DFT results

β-Si3N4(0001) surface with 6.0 NH2 groups and 6.0 NH groups per nm², etch step (*N)2(*NH)SiF + HCl(g) + NH3(g) → (*N)2SiClF···*NH2 + NH3(g) (HCl adding across the Si-N back bond (to *NH), with NH3 as the proton's relay), 1.50 nm² slab model / r²SCAN+rVV10 / change in the cell's outward dipole (after the step, with any gaseous product gone, from the surface before the step) -0.19 e Å
otherwise H-passivated Si(110) surface, reaction Si2Cl6(g) → Si2Cl5* + Cl* (dissociative adsorption) at two bonded surface atoms (bare Si and bare Si), lateral cell size 1.25 nm² / r²SCAN+rVV10 / change in the cell's outward dipole (at the transition state, from the surface before the step) 0.11 e Å / Hirshfeld charge of the reacting Cl atom (at the transition state) 0.06 e / change in the cell's outward dipole (with the products adsorbed, from the surface before the step) -0.32 e Å
α-quartz SiO2(0001) with 9.7 F per nm², etch step (*O)2SiF2 + CF2(g) → (*O)SiF2-CF2-*O (CF2 inserting into the Si-O back bond), 1.44 nm² cell / r²SCAN+rVV10 / change in the cell's outward dipole (at the transition state, from the surface before the step) 0.07 e Å / change in the cell's outward dipole (with the products adsorbed, from the surface before the step) -0.04 e Å
pristine AlN(10-10), etch step *AlCl + HCl(g) → *AlCl-Cl + H (on 1 N) (HCl splitting its H-Cl bond; once the site has reacted with 1 HCl), 0.93 nm² slab model / r²SCAN+rVV10 (remark: the saddle covers only a later part of the step) / change in the cell's outward dipole (at the transition state, from the surface before the step) 0.02 e Å